[ωB97M-V/SMD//B3LYP-D4] the first transition state in the aqueous oxidation of the Ge-Ge bond of GeH(SiH3)2-GeH3 (a cluster model of SiGe) by HO2⁻, 3 further explicit waters, etchant at 1 mol/L, multistep oxidation; at this point: Ge-O forms and Ge-Ge breaks: Wiberg bond index of the Ge–Ge bond to the leaving group = 0.06, IAO partial charge of the central Ge = -0.54 e, IAO atomic charge on the departing Ge atom = 0.79 e
[ωB97M-V/SMD//B3LYP-D4] the transition state in the aqueous cleavage of the Ge-Ge bond of Ge(GeH3)2F-GeH3 (a cluster model of germanium) by water, 3 further explicit waters, in pure water, direct path with no adduct; at this point: Ge-O forms, Ge-Ge breaks and H transfer: Wiberg bond index of the Ge–Ge bond to the leaving group = 0.08, IAO partial charge of the central Ge = 0.92 e, IAO atomic charge on the departing Ge atom = -0.34 e, WBI(Ge–O, forming) = 0.56
[ωB97M-V/SMD//B3LYP-D4] transition state in the aqueous cleavage of the Ge-Ge bond of GeH(GeH3)2-GeH3 (a cluster model of germanium) by HF2⁻, 3 further explicit waters, etchant at 1 mol/L, direct path with no adduct; at this point: Ge-F forms, Ge-Ge breaks and H transfer: Wiberg bond index of the Ge–Ge bond to the leaving group = 0.27, IAO partial charge of the central Ge = 0.48 e, IAO atomic charge on the departing Ge atom = -0.26 e, WBI(Ge–F, forming) = 0.43
[ωB97M-V/SMD//B3LYP-D4] first transition state in the aqueous cleavage of the Ge-Ge bond of GeH(GeH3)(SiH3)-GeH3 (a cluster model of SiGe) by OH⁻, 3 further explicit waters, etchant at 1 mol/L, direct path with no adduct; at this point: Ge-O forms, Ge-Ge breaks and H transfer: Wiberg bond index of the Ge–Ge bond to the leaving group = 0.66, IAO partial charge of the central Ge = 0.26 e, IAO atomic charge on the departing Ge atom = -0.05 e, WBI(Ge–O, forming) = 0.33
[ωB97M-V/SMD//B3LYP-D4] the transition state in the aqueous oxidation of the Ge-Ge bond of Ge(GeH3)2(OH)-GeH3 (a cluster model of germanium) by HO2⁻, 3 further explicit waters, etchant at 1 mol/L, one-step oxidation; at this point: 2 Ge-O bonds form, Ge-Ge breaks, O-O breaks and H transfer: Wiberg bond index of the Ge–Ge bond to the leaving group = 0.62, IAO partial charge of the central Ge = 0.66 e, IAO atomic charge on the departing Ge atom = 0.15 e, WBI(Ge–O, forming) = 0.56
[ωB97M-V/SMD//B3LYP-D4] the second transition state in the aqueous cleavage of the Ge-Ge bond of Ge(GeH3)(OH)2-GeH3 (a cluster model of germanium) by H2F3⁻, 3 further explicit waters, etchant at 1 mol/L, associative path; at this point: Ge-Ge breaks: Wiberg bond index of the Ge–Ge bond to the leaving group = 0.11, IAO partial charge of the central Ge = 1.35 e, IAO atomic charge on the departing Ge atom = -0.37 e
[ωB97M-V/SMD//B3LYP-D4] the first intermediate in the aqueous cleavage of the Ge-Ge bond of GeH2(OH)-GeH3 (a cluster model of germanium) by HF, 3 further explicit waters, etchant at 1 mol/L, associative path; at this point: adduct: Wiberg bond index of the Ge–Ge bond to the leaving group = 0.97, IAO partial charge of the central Ge = 0.71 e, IAO atomic charge on the departing Ge atom = 0.27 e, Wiberg bond index of the newly formed Ge–F bond = 0.46
[ωB97M-V/SMD//B3LYP-D4] aqueous GeH(GeH3)2-GeH3, before any attack on the bond shown by the dash: Wiberg bond index of the Ge–Ge bond to the leaving group = 0.99, IAO partial charge of the central Ge = 0.02 e, IAO atomic charge on the departing Ge atom = 0.28 e, HOMO energy = -9.278 eV, LUMO eigenvalue (state may have diffuse character) = 1.232 eV
[ωB97M-V/SMD//B3LYP-D4] GeH2F–GeH3 molecule in water, reactant, before attack at the bond written as a dash: Wiberg bond index of the Ge–Ge bond to the leaving group = 0.97, IAO partial charge of the central Ge = 0.77 e, IAO atomic charge on the departing Ge atom = 0.28 e, HOMO energy = -9.987 eV, LUMO eigenvalue (state may have diffuse character) = 1.102 eV
[ωB97M-V/SMD//B3LYP-D4] first intermediate in the aqueous cleavage of the Ge-Ge bond of Ge(GeH3)(OH)2-GeH3 (a cluster model of germanium) by OH⁻ with N(CH3)4⁺, 3 further explicit waters, etchant at 1 mol/L, its parts already together, associative path; at this point: adduct: Wiberg bond index of the Ge–Ge bond to the leaving group = 0.92, IAO partial charge of the central Ge = 0.94 e, IAO atomic charge on the departing Ge atom = 0.22 e
[ωB97M-V/SMD//B3LYP-D4] second transition state in the aqueous cleavage of the Ge-Ge bond of Ge(GeH3)(OH)2-GeH3 (a cluster model of germanium) by OH⁻ with N(CH3)4⁺, 3 further explicit waters, etchant at 1 mol/L, its parts already together, associative path; at this point: Ge-Ge breaks: Wiberg bond index of the Ge–Ge bond to the leaving group = 0.20, IAO partial charge of the central Ge = 1.28 e, IAO atomic charge on the departing Ge atom = -0.37 e
[ωB97M-V/SMD//B3LYP-D4] first intermediate in the aqueous cleavage of the Ge-Ge bond of GeH(GeH3)(OH)-GeH3 (a cluster model of germanium) by OH⁻, 3 further explicit waters, etchant at 1 mol/L, associative path; at this point: adduct: Wiberg bond index of the Ge–Ge bond to the leaving group = 0.95, IAO partial charge of the central Ge = 0.59 e, IAO atomic charge on the departing Ge atom = 0.22 e
[ωB97M-V/SMD//B3LYP-D4] first intermediate in the aqueous cleavage of the Ge-Ge bond of Ge(GeH3)(SiH3)(OH)-GeH3 (a cluster model of SiGe) by HF2⁻, 3 further explicit waters, etchant at 1 mol/L, direct path with no adduct; at this point: with the bond broken and a new group on the center: Wiberg bond index of the Ge–Ge bond to the leaving group = 0.06, IAO partial charge of the central Ge = 0.90 e, IAO atomic charge on the departing Ge atom = -0.37 e, Wiberg bond index of the newly formed Ge–F bond = 0.55
[ωB97M-V/SMD//B3LYP-D4] second transition state in the aqueous cleavage of the Ge-Ge bond of Ge(OH)3-GeH3 (a cluster model of germanium) by F⁻, 3 further explicit waters, etchant at 1 mol/L, associative path; at this point: Ge-Ge breaks: Wiberg bond index of the Ge–Ge bond to the leaving group = 0.13, IAO partial charge of the central Ge = 1.78 e, IAO atomic charge on the departing Ge atom = -0.34 e
[ωB97M-V/SMD//B3LYP-D4] intermediate in the aqueous oxidation of the Ge-Ge bond of Ge(GeH3)(OH)2-GeH3 (a cluster model of germanium) by ClO⁻, 3 further explicit waters, etchant at 1 mol/L, multistep oxidation; at this point: adduct: Wiberg bond index of the Ge–Ge bond to the leaving group = 0.91, IAO partial charge of the central Ge = 0.91 e, IAO atomic charge on the departing Ge atom = 0.23 e
[ωB97M-V/SMD//B3LYP-D4] aqueous Ge(OH)2-Ge on an edge of a ten-atom cage cut from germanium and capped with H, as on a (100) face, reactant, before attack at the bond written as a dash: Wiberg bond index of the Ge–Ge bond to the leaving group = 0.92, IAO partial charge of the central Ge = 0.94 e, IAO atomic charge on the departing Ge atom = 0.00 e, HOMO energy = -8.680 eV, LUMO eigenvalue (state may have diffuse character) = 0.854 eV
[ωB97M-V/SMD//B3LYP-D4] transition state in the aqueous oxidation of the Ge-Ge bond of GeH2(GeH3)-GeH3 (a cluster model of germanium) by H2O2 with H3O⁺, 3 further explicit waters, etchant at 1 mol/L, its parts already together, one-step oxidation; at this point: 2 Ge-O bonds form, Ge-Ge breaks, O-O breaks and H transfer (remark: probably too high, as this functional overestimates saddles with a long O-O bond): Wiberg bond index of the Ge–Ge bond to the leaving group = 0.77, IAO partial charge of the central Ge = 0.21 e, IAO atomic charge on the departing Ge atom = 0.36 e, WBI(Ge–O, forming) = 0.20
[ωB97M-V/SMD//B3LYP-D4] second transition state in the aqueous oxidation of the Ge-Ge bond of Ge(GeH3)3-GeH3 (a cluster model of germanium) by HO2⁻, 3 further explicit waters, etchant at 1 mol/L, multistep oxidation; at this point: Ge-O forms and O-O breaks: Wiberg bond index of the Ge–Ge bond to the leaving group = 0.21, IAO partial charge of the central Ge = -0.31 e, IAO atomic charge on the departing Ge atom = 0.73 e, WBI(Ge–O, forming) = 0.14
[ωB97M-V/SMD//B3LYP-D4] third transition state in the aqueous cleavage of the Ge-Ge bond of GeF3-GeH3 (a cluster model of germanium) by water, 3 further explicit waters, in pure water, associative path; at this point: Ge-Ge breaks and 2 H transfers: Wiberg bond index of the Ge–Ge bond to the leaving group = 0.09, IAO partial charge of the central Ge = 1.86 e, IAO atomic charge on the departing Ge atom = -0.31 e
[ωB97M-V/SMD//B3LYP-D4] second transition state in the aqueous oxidation of the Ge-Ge bond of Ge(GeH3)F2-GeH3 (a cluster model of germanium) by HO2⁻, 3 further explicit waters, etchant at 1 mol/L, multistep oxidation; at this point: Ge-O forms, Ge-Ge breaks, O-O breaks and H transfer (remark: probably too high, as this functional overestimates saddles with a long O-O bond): Wiberg bond index of the Ge–Ge bond to the leaving group = 0.60, IAO partial charge of the central Ge = 1.16 e, IAO atomic charge on the departing Ge atom = 0.24 e
[ωB97M-V/SMD//B3LYP-D4] the intermediate in the aqueous oxidation of the Ge-Ge bond of GeHF2-GeH3 (a cluster model of germanium) by H2O2, 3 further explicit waters, etchant at 1 mol/L, multistep oxidation; at this point: adduct: Wiberg bond index of the Ge–Ge bond to the leaving group = 0.94, IAO partial charge of the central Ge = 1.08 e, IAO atomic charge on the departing Ge atom = 0.27 e, Wiberg bond index of the newly formed Ge–O bond = 0.59
[ωB97M-V/SMD//B3LYP-D4] first transition state in the aqueous oxidation of the Ge-Ge bond of Ge(GeH3)F2-GeH3 (a cluster model of germanium) by H2O2, 3 further explicit waters, etchant at 1 mol/L, multistep oxidation; at this point: Ge-O forms and 2 H transfers: Wiberg bond index of the Ge–Ge bond to the leaving group = 0.93, IAO partial charge of the central Ge = 0.97 e, IAO atomic charge on the departing Ge atom = 0.27 e, WBI(Ge–O, forming) = 0.47
[ωB97M-V/SMD//B3LYP-D4] the first intermediate in the aqueous cleavage of the Ge-Ge bond of Ge(SiH3)2(OH)-GeH3 (a cluster model of SiGe) by HF2⁻, 3 further explicit waters, etchant at 1 mol/L, direct path with no adduct; at this point: with the bond broken and a new group on the center: Wiberg bond index of the Ge–Ge bond to the leaving group = 0.05, IAO partial charge of the central Ge = 0.86 e, IAO atomic charge on the departing Ge atom = -0.33 e, Wiberg bond index of the newly formed Ge–F bond = 0.54
[ωB97M-V/SMD//B3LYP-D4] the transition state in the aqueous cleavage of the Ge-Ge bond of Ge(GeH3)3-GeH3 (a cluster model of germanium) by HF, 3 further explicit waters, etchant at 1 mol/L, direct path with no adduct; at this point: Ge-F forms, Ge-Ge breaks and 4 H transfers: Wiberg bond index of the Ge–Ge bond to the leaving group = 0.07, IAO partial charge of the central Ge = 0.43 e, IAO atomic charge on the departing Ge atom = -0.24 e, WBI(Ge–F, forming) = 0.51
[ωB97M-V/SMD//B3LYP-D4] aqueous Ge(GeH3)F2-GeH3, before any attack on the bond shown by the dash: Wiberg bond index of the Ge–Ge bond to the leaving group = 0.93, IAO partial charge of the central Ge = 1.03 e, IAO atomic charge on the departing Ge atom = 0.29 e, HOMO energy = -9.364 eV, LUMO eigenvalue (state may have diffuse character) = 0.844 eV
[ωB97M-V/SMD//B3LYP-D4] the second transition state in the aqueous oxidation of the Ge-Ge bond of GeH(OH)2-GeH3 (a cluster model of germanium) by HO2⁻, 3 further explicit waters, etchant at 1 mol/L, multistep oxidation; at this point: Ge-O forms, Ge-Ge breaks, O-O breaks and H transfer (remark: probably too high, as this functional overestimates saddles with a long O-O bond): Wiberg bond index of the Ge–Ge bond to the leaving group = 0.62, IAO partial charge of the central Ge = 1.17 e, IAO atomic charge on the departing Ge atom = 0.25 e
[ωB97M-V/SMD//B3LYP-D4] first transition state in the aqueous cleavage of the Ge-Ge bond of Ge(GeH3)3-GeH3 (a cluster model of germanium) by OH⁻, 3 further explicit waters, etchant at 1 mol/L, direct path with no adduct; at this point: Ge-O forms, Ge-Ge breaks and H transfer: Wiberg bond index of the Ge–Ge bond to the leaving group = 0.59, IAO partial charge of the central Ge = 0.23 e, IAO atomic charge on the departing Ge atom = -0.10 e, WBI(Ge–O, forming) = 0.36
[ωB97M-V/SMD//B3LYP-D4] first transition state in the aqueous oxidation of the Ge-Ge bond of GeH2F-GeH3 (a cluster model of germanium) by peracetic acid, 3 further explicit waters, etchant at 1 mol/L, multistep oxidation; at this point: Ge-O forms and 2 H transfers: Wiberg bond index of the Ge–Ge bond to the leaving group = 0.96, IAO partial charge of the central Ge = 0.73 e, IAO atomic charge on the departing Ge atom = 0.24 e, WBI(Ge–O, forming) = 0.32
[ωB97M-V/SMD//B3LYP-D4] the second transition state in the aqueous cleavage of the Ge-Ge bond of Ge(GeH3)(OH)2-GeH3 (a cluster model of germanium) by H3PO4, 3 further explicit waters, etchant at 1 mol/L, associative path; at this point: Ge-Ge breaks: Wiberg bond index of the Ge–Ge bond to the leaving group = 0.24, IAO partial charge of the central Ge = 1.26 e, IAO atomic charge on the departing Ge atom = -0.27 e
[ωB97M-V/SMD//B3LYP-D4] the first transition state in the aqueous oxidation of the Ge-Ge bond of GeH2F-GeH3 (a cluster model of germanium) by H2O2, 3 further explicit waters, etchant at 1 mol/L, multistep oxidation; at this point: Ge-O forms and 2 H transfers: Wiberg bond index of the Ge–Ge bond to the leaving group = 0.95, IAO partial charge of the central Ge = 0.70 e, IAO atomic charge on the departing Ge atom = 0.24 e, WBI(Ge–O, forming) = 0.42
[ωB97M-V/SMD//B3LYP-D4] transition state in the aqueous cleavage of the Ge-Ge bond of GeH2(GeH3)-GeH3 (a cluster model of germanium) by water (helped by HF), 3 further explicit waters, etchant at 1 mol/L, direct path with no adduct; at this point: Ge-O forms, Ge-Ge breaks and H transfer: Wiberg bond index of the Ge–Ge bond to the leaving group = 0.08, IAO partial charge of the central Ge = 0.62 e, IAO atomic charge on the departing Ge atom = -0.27 e, WBI(Ge–O, forming) = 0.54
[ωB97M-V/SMD//B3LYP-D4] first intermediate in the aqueous cleavage of the Ge-Ge bond of Ge(GeH3)2F-GeH3 (a cluster model of germanium) by F⁻, 3 further explicit waters, etchant at 1 mol/L, associative path; at this point: adduct: Wiberg bond index of the Ge–Ge bond to the leaving group = 0.96, IAO partial charge of the central Ge = 0.51 e, IAO atomic charge on the departing Ge atom = 0.28 e